First-principles data

- Na2Cu2ThSe4 [C2/m, No. 12]: r2SCAN average electron effective mass 0.79 mₑ
- CaCu [Pnma, No. 62]: r2SCAN ε_2^inter(0.5 eV) 62, ε_2^inter(0.75 eV) 56, ε_2^inter(1 eV) 29, ε_2^inter(1.25 eV) 19, ε_2^inter(1.5 eV) 16, ε_2^inter(2 eV) 9.8
- Ag4Sn3Te8 [R-3m, No. 166]: r²SCAN+rVV10 g(E_F) 0.35 per eV per atom
- ScTi2Nb [P4/mmm]: r2SCAN ε_2^inter(0.5 eV) 75, ε_2^inter(0.75 eV) 62, ε_2^inter(1 eV) 44, ε_2^inter(1.25 eV) 29, ε_2^inter(1.5 eV) 22, ε_2^inter(2 eV) 18
- Fe3Ge2 [P-6m2, No. 187]: r2SCAN average partial charge on iron by Bader partitioning 0.18 e, average partial charge on germanium by Bader partitioning -0.27 e
- Li3RaAs2 [C2/m, No. 12]: r2SCAN computed direct gap E_g^dir 0.95 eV, computed band gap with SOC 0.54 eV
- ErRu2Si2 [I4/mmm]: r2SCAN shortest Ru–Si bond length 2.36 Å, shortest Er–Ru bond length 3.15 Å
- CaAg10Al2 [Fmmm]: r2SCAN reflectance at 450 nm 72 %, reflectance at 550 nm 78 %, reflectance at 633 nm 80 %, reflectance at 650 nm 80 %
- CoNi2 [I41/amd, No. 141]: r2SCAN absorption cross section per unit volume of a small sphere in water from 400 to 700 nm 12 μm²/μm³, absorption cross section per unit volume of a small sphere in water from 700 to 1350 nm 3.5 μm²/μm³
- TaRuS4 [Pmn21]: r²SCAN+rVV10 magnetic moment 0.00 μ_B/atom
- TiW3(PO4)6 [P1]: r²SCAN+U V_zz at the Ti nucleus 0.68 ×10²¹ V/m², titanium electric field gradient (EFG) asymmetry parameter 0.89, absolute value of the nuclear quadrupole coupling constant of titanium 4.03 MHz, highest Ti NQR frequency 0.791 MHz
- ScTiN2 [P4/mmm, No. 123]: r2SCAN V_zz at the Sc nucleus 0.04 ×10²¹ V/m², scandium electric field gradient (EFG) asymmetry parameter 0.00, absolute value of the nuclear quadrupole coupling constant of scandium 0.233 MHz, highest Sc NQR frequency 0.050 MHz, V_zz at the Ti nucleus -0.62 ×10²¹ V/m², titanium electric field gradient (EFG) asymmetry parameter 0.00
- La2AgBi [P4/mmm]: r²SCAN+rVV10 Fermi-level DOS projected onto La 5d orbitals (per eV per La atom) 0.90, Fermi-level DOS projected onto La 4f orbitals (per eV per La atom) 0.097, Fermi-level DOS projected onto Ag 4d orbitals (per eV per Ag atom) 0.039, Fermi-level DOS projected onto Bi 6s orbitals (per eV per Bi atom) 0.010, Fermi-level DOS projected onto Bi 6p orbitals (per eV per Bi atom) 0.13
- Cu5F8 [C2/m]: r2SCAN cell volume per atom 12.9 A^3/atom
- Cs2Na2TiTe4 [C222, No. 21]: r²SCAN+rVV10 cesium 5p occupation number per atom 6.0, Cs 5p-band center vs. VBM (occupied states) -8.67 eV, titanium 3d occupation number per atom 2.7, Ti 3d-band center vs. VBM (occupied states) -1.59 eV, tellurium 5s occupation number per atom 1.8, Te 5s-band center vs. VBM (occupied states) -10.05 eV
- K3CeY3Te8 [R-3m]: r²SCAN+rVV10 E_f -1.58 eV/atom